Within DFT-PBE, trigonal Ge3S2Se (P-3m1) is found to have an elastic stiffness c44 of 59.42 GPa, a νH of 0.197, an aggregate compressional wave velocity VP of 5.079 km/s, a polycrystalline transverse sound velocity of 3.122 km/s and a Debye temperature from elastic constants of 368.7 K.
trigonal Hg8S7Se (P3m1) was studied in PET-OMAD-S (machine-learned potential), where its elastic stiffness c44 equals 11.28 GPa.